Simulation summary

Calculations on a Ga atom (bonded to 4 O at 1.82 to 1.86 Å) in InGaZnO4 (amorphous, low density, 5.24 g/cm³) (no defects, quench #3) with LAK on r2SCAN geometries (remark: such values missed their lab check; a learned potential made the glass) yield a quadrupole interaction constant C_Q of the ⁷¹Ga nucleus of -15.4 MHz.